First-principles data

Calculations on the (010) face of ordered Ta₀.₅Nb₀.₅W₃ (#44) (6.7 Å film) with DFT-PBEsol yield a calculated VBM–CBM gap of 0.00 eV.
With DFT-HSE06, we obtain for a neutral vacancy on the O sublattice in LiH₃N₃C₃O₃Cl (#160) (28-atom cell, from the pure elements) a ΔEf of 4.31 eV.